Computed values

## an N dangling bond (backed by three Ga) with added F near the interface of Si3N4 on the polar faces of Al0.25Ga0.75N, 1.0 Å into the Al0.25Ga0.75N from interface 2, the N face, (000-1), of Al0.25Ga0.75N against Si3N4
TASK results
remark: one site in one model; a lower structure may be missing; the passivant doesn't stay bonded at the defect; the defect moves or rebonds away from this site; a nearby site is lower; a lower state of another sort isn't counted; its depth differs with its charge; the same calculation in HSE06 missed its lab check
energy of the 0/-1 transition level relative to the valence-band edge of Al0.25Ga0.75N: 0.42 eV

## elementary step SiH4* → SiH3* + H* on the Ni/Si-terminated NiSi(111) surface precovered by 1.3 iPr-amd nm⁻², 1.54 nm² cell, iPr-amd: N,N'-diisopropylacetamidinate
harmonic transition-state theory on optB88-vdW//rev-vdW-DF2 results
remark: the same calculation in rev-vdW-DF2 missed its lab check on clean surfaces' barriers; an adsorbed state may be short-lived; no saddle was found on the path
log10 k_fwd (s⁻¹) at 200 °C: 7.6
log10 k_fwd (s⁻¹) at 300 °C: 8.2
log10 k_fwd (s⁻¹) at 400 °C: 8.6

## amorphous In-Ga-O with In:Ga = 2:1, O atom (bonded to 2 In and 1 Ga; 2.96 Å from the defect) at an O vacancy holding one H (charge -1; as H on metal; the missing O was bonded to 2 In and 1 Ga; nearest metals Ga at 1.6 Å, In at 1.9 Å, In at 2.4 Å, In at 3.1 Å and Ga at 3.1 Å)
LAK on r2SCAN geometries results
remark: such values missed their lab check; a learned potential made the glass; metals trap two of the electrons, and in HSE06 such forms are almost never as stable as charge +1
¹⁷O C_Q: 5.43 MHz

## gas-phase conversion of VOCl3 to VO(OOH)Cl2 via protonolysis by H2O2 with release of HCl
ωB97X-D3(BJ) results
molar activation entropy from infinitely separated reactants along the singlet reaction path at 1 bar and 298 K: -166.0 J/(mol K)
zero-point energy correction to the activation enthalpy from separated reactants (singlet pathway): -7.9 kJ/mol

## amorphous Al2O3 on amorphous In3GaZn2O8, O atom (bonded to 1 H at 0.98 Å, 1 Zn at 1.97 Å, 1 Ga at 1.98 Å and 1 In at 2.45 Å; bonded to the added H; 1.6 Å into the amorphous In3GaZn2O8 from the interface) at an In vacancy with added 2 H (charge +1; 1.5 Å into the amorphous In3GaZn2O8 from the interface) in a stack
PBEsol ΔSCF on HSE06 geometries results
remark: atoms' shifts narrowly missed their lab check; one small model of the interface; includes a wider rearrangement of the stack
ΔBE(O 1s) vs. the interior mean of defect-free amorphous In3GaZn2O8: 1.69 eV
initial-state (IS) core-level shift ΔE_IS of O 1s, with the mean binding energy inside the defect-free amorphous In3GaZn2O8 taken as zero: 0.78 eV
ΔBE(O 1s), final-state component, w.r.t. avg. BE inside defect-free a-In3GaZn2O8: 0.91 eV

## bixbyite In2O3, vanadium substitutional on In, charge 0, spin 1, on the In site with 6 O at a mean 2.19 Å, about C2 symmetry, nucleus: V with 6 O at 2.02 to 2.15 Å, part of the defect and with the most spin
HSE06 results
remark: not checked against measurements
eQV_zz/h (⁵¹V): 6.54 MHz
η_EFG: 0.64

## zinc-blende SiC, Ni substitutional on Si (NiSi), 3C polytype, charge -1, spin 3/2, about Td symmetry, nucleus: C with 3 Si at 1.85 Å and 1 Ni at 1.98 Å, 1.98 Å from the atom with the most spin, mean of 4 alike
DD-PBE0 on HSE06 geometries results
isotropic ¹³C hyperfine coupling constant: 14.9 MHz
b(¹³C) (where A∥ = a + 2b): 6.09 MHz
spin-up minus spin-down electron count in the atom's Voronoi cell: 0.221 electrons

## porous low-k organosilicate glass (SiCOH) with two methyl groups per three Si atoms (simulated as Si27C18O45H54), reaction Si-O + CH3OH → Si-OCH3 + H-O of one molecule with one Si-O bond, attack on Si bonded to 3 O and 1 C, cleaving one 1.64 Å bond to O that bridges 2 Si at 128°, site chosen for low TS energy
r2SCAN+rVV10 results
remark: not checked against measurements; the glass is a bond-switching model
initial-state energy (molecule next to the bond) referenced to the free gas and the bare glass: -0.46 eV

## the transition state of the gas-phase reaction CoCp2 + Si(OCH3)(OSiH3)3 → Co(CH3O)Cp + Si(OSiH3)3(cyclo[CHCHCHCHCH]), doublet path, step 2 of 2; second reactant: a molecular model of a methoxy group; surface modeled: silica
ωB97X-D3(BJ) results
remark: another of the model's groups binds in the highest saddle, which may lie too low; spin-contaminated
d(Si–C) for the bond formed by the reaction: 1.96 angstrom
MBO(Si–C) for the bond formed during the reaction: 0.80

## CH2CH2I adsorbate on Ru(0001) precovered with acetylacetonate (acac) at an areal density of 2.5 nm⁻², 1.59 nm² cell, acac: acetylacetonate
rev-vdW-DF2 results
remark: this method missed its lab check on clean surfaces; an adsorbed state may be short-lived
energy of formation from CH4(g), HI(g) and H2(g): 1.35 eV

## a free-standing (001) film of 2 cation layers cut from monoclinic (P21/c) Hf0.5Zr0.5O2, Hf and Zr in alternate planes, with 2 H2O taken up on each face per 27 Å² cell
HSE06 on r2SCAN+rVV10 geometries results
remark: not checked against measurements; sensitive to the arrangement of H
absolute value of the vacuum-level discontinuity across the film: 0.11 eV

## amorphous In-Zn-O with In:Zn = 1:1, Zn atom (bonded to 4 O at 1.90 to 2.06 Å), quenched sample no. 5, free of defects
r2SCAN with semicore states results
remark: such values missed their lab check; a learned potential made the glass
⁶⁷Zn quadrupole coupling constant (C_Q): -24.9 MHz

## hexagonal WC in P-6m2, no. 187, free-standing 0.71 nm thick (0001) film, 5 atomic planes, W termination on each side, ordered N adsorption on the top surface at 6.8 atoms nm⁻², [1-100] transport at 300 K
PBEsol + non-self-consistent spin-orbit coupling on rescaled r2SCAN geometries results
remark: not checked against measurements
Sharvin conductance per unit width: 5.89 G₀/nm
area-specific ballistic conductance G_bal/A: 0.645 ×10¹⁵ S/m²
per-area ballistic conductance ratio (G/A)/(G/A)_bulk: 2.17
conductivity ratio σ/σ_bulk assuming equal, constant relaxation times: 1.92
fraction of the adsorbate-free film's ballistic conductance along the same lattice direction: 0.959

## 2×1-reconstructed (100) face of germanium with one hydrogen atom chemisorbed on every dimer atom, band of the antisymmetric deformation of CH3 bonded to N (mixed with the antisymmetric deformation of CH3 bonded to C; 2 modes per cell) at the reacting site after the step Ge-H* + Hf(NEtMe)4 → Ge-NEtMe* + HfH(NEtMe)3, cell covering 1.3 square nanometres
r2SCAN+rVV10 results
remark: not checked against measurements; the product may have lower forms
absolute IR intensity A per cell (E-field perpendicular to the surface): 2.5 km/mol

## Ru2Al3 in I4/mmm, free-standing 0.75 nm diameter [100] nanowire, 10 atoms per repeat, as Al6Ru4
r²SCAN results
remark: not checked against measurements; magnetic here, unlike the bulk, perhaps spuriously
energy per atom relative to the bulk crystal at 0 K: 1.055 eV atom⁻¹
(E − E_bulk)/A at 0 K (A the nominal surface area): 2.34 J m⁻²

## O vacancy with added H and OH near the interface of SiO2 on Si(001) (model 2), located in Si, interface 1 at a distance of 0.8 Å
r²SCAN results
remark: one site in one model; a metastable level in HSE06; a lower structure may be missing; the same calculation in HSE06 missed its lab check
+2/+1 trap level above the silicon valence band edge: 0.02 eV